Calculated properties

Q: What does hybrid DFT (HSE06) give for a neutral Te vacancy (next to 4 Zn) in Be2Zn2STe3 (P-4m2) (32-atom cell)?
A: The calculated maximum bandgap in the neighbourhood of the Fermi energy is 1.606 eV and the calculated energy separation between the highest filled and lowest empty states is 1.606 eV.